First-principles data

## thermal ALD of Al3Ti on Al-terminated Al3Ti(110) from Ti(CH3)2Cp2, then Al(CH3CH(CH2)CH3)3, doses: 10 Pa for 2 s then 100 Pa for 10 s, with 5 s purges
a mean-field microkinetic model on r²SCAN+rVV10//rev-vdW-DF2 (worse than guessing on published processes) results
remark: this model missed its lab check; the model has no sink for the precursor's carbon, so any that stays limits growth; no growth of Al3Ti, with solid TiC favoured; that may be false, as this functional puts deposition too far uphill; not yet steady
net Al growth per cycle (100 °C): 0.011 atoms/nm²
net Ti growth per cycle (100 °C): 0.00 atoms/nm²

## three-pulse thermal ALD process for IrAl with IrF₆ first, AlI₃ second and H₂ third on Al- and Ir-co-terminated IrAl(110), doses: 10 Pa for 2 s then 100 Pa for 10 s then 100 Pa for 10 s, with 5 s purges
a mean-field microkinetic model on rev-vdW-DF2 (worse than guessing on published processes) results
remark: this model missed its lab check; saturation is unsure, as dense layers rebuild the surface; no growth of IrAl, with solid AlF3 favoured; that may be false, as this functional puts deposition too far uphill; not yet steady
net Al growth per cycle (100 °C): -0.0064 atoms/nm²
net Ir growth per cycle (100 °C): 0.00 atoms/nm²
net Al growth per cycle (200 °C): -0.071 atoms/nm²
net Ir growth per cycle (200 °C): 0.042 atoms/nm²

## AB-type thermal ALD of NiAl on Al/Ni-terminated NiAl(110) (A = NiCp(NO), B = AlH(CH₃)₂), doses: 10 Pa for 2 s then 100 Pa for 10 s, with 5 s purges
a mean-field microkinetic model on optB88-vdW//rev-vdW-DF2 (worse than guessing on published processes) results
remark: this model missed its lab check; the model has no sink for the precursor's carbon, so any that stays limits growth; saturation is unsure, as dense layers rebuild the surface; no growth of NiAl, with solid AlN favoured; that may be false, as this functional puts deposition too far uphill; not yet steady
net Al growth per cycle (200 °C): 0.00 atoms/nm²
net Ni growth per cycle (200 °C): 0.00 atoms/nm²

## thermal ALD of CuAl2 on Al-terminated θ-CuAl2(001) from [CuI]3, then Al(CH3)3, then H2, doses: 10 Pa for 2 s then 100 Pa for 10 s then 100 Pa for 10 s, with 5 s purges
a mean-field microkinetic model on optB88-vdW//rev-vdW-DF2 (worse than guessing on published processes) results
remark: this model missed its lab check; growth from the precursor alone may be false; saturation is unsure, as dense layers rebuild the surface; unlimited, CVD-like growth from an endless supply of gas, off the film's composition, with solid C favoured
net Al growth per cycle (300 °C): 0.96 atoms/nm²
net Cu growth per cycle (300 °C): 11 atoms/nm²

## thermal ALD of TiAl on Al-terminated γ-TiAl(110) from TiCpCl3, then Al(CH3)3, doses: 10 Pa for 2 s then 100 Pa for 10 s, with 5 s purges
a mean-field microkinetic model on RPBE//rev-vdW-DF2 (worse than guessing on published processes) results
remark: this model missed its lab check; the model has no sink for the precursor's carbon, so any that stays limits growth; the cycles deposit an excess of the co-reactant's metal, with solid C favoured; the co-reactant alone keeps depositing its own metal
net Al growth per cycle (400 °C): 5.6 atoms/nm²
net Ti growth per cycle (400 °C): 0.00 atoms/nm²

## thermal ALD of Al3Ta on Al-terminated Al3Ta(110) from TaCp(CO)4, then Al(CH3)3, doses: 10 Pa for 2 s then 100 Pa for 10 s, with 5 s purges
a mean-field microkinetic model on r²SCAN+rVV10//rev-vdW-DF2 (worse than guessing on published processes) results
remark: this model missed its lab check; the model has no sink for the precursor's carbon, so any that stays limits growth; no growth of Al3Ta, with solid C favoured; that may be false, as this functional puts deposition too far uphill; the co-reactant alone keeps depositing its own metal; not yet steady
net Al growth per cycle (300 °C): 0.77 atoms/nm²
net Ta growth per cycle (300 °C): 0.00 atoms/nm²

## CoAl growth by thermal ALD from Co(C5H5)(CO)2 and then AlH(CH₃)₂ on CoAl(110) with Al/Co termination, doses: 10 Pa for 2 s then 100 Pa for 10 s, with 5 s purges
a mean-field microkinetic model on RPBE//rev-vdW-DF2 (worse than guessing on published processes) results
remark: this model missed its lab check; the model has no sink for the precursor's carbon, so any that stays limits growth; no growth of CoAl, with solid C favoured; that may be false, as this functional puts deposition too far uphill
net Al growth per cycle (100 °C): 0.00 atoms/nm²
net Co growth per cycle (100 °C): 0.00 atoms/nm²
net Al growth per cycle (200 °C): 0.00 atoms/nm²
net Co growth per cycle (200 °C): 0.00 atoms/nm²
net Al growth per cycle (400 °C): 0.00 atoms/nm²
net Co growth per cycle (400 °C): 0.00 atoms/nm²

## thermal ALD of RuAl on Al-terminated RuAl(100) from Ru(EtCp)2, then Al(CH3)3, then H2, doses: 10 Pa for 2 s then 100 Pa for 10 s then 100 Pa for 10 s, with 5 s purges
a mean-field microkinetic model on r²SCAN+rVV10//rev-vdW-DF2 (worse than guessing on published processes) results
remark: this model missed its lab check; depends on steps whose barriers are unknown; the model has no sink for the precursor's carbon, so any that stays limits growth; no growth of RuAl, with solid C favoured; that may be false, as this functional puts deposition too far uphill; not yet steady
net Al growth per cycle (200 °C): 0.0052 atoms/nm²
net Ru growth per cycle (200 °C): 0.00 atoms/nm²